Simulation summary

compound  space group  system  method  remark  result
B2 NiAl  Pm-3m, no. 221  W on the Al site  DFT-PBEsol  not checked against measurements  trace of the relaxation volume tensor 4.7 Å³; slope of the defect formation energy versus biaxial strain in the (001) plane (tensile positive) -35 meV/%; formation energy change per unit tensile strain under [100] uniaxial stress -11 meV/%
the reaction SiFN(CH3)2* → SiN(CH3)2* + F* on Ni/Si-terminated NiSi(111)  -  -  r²SCAN+rVV10//rev-vdW-DF2  the same calculation in rev-vdW-DF2 missed its lab check; the surface itself rearranges  activation barrier relative to the adsorbed reactant 1.06 eV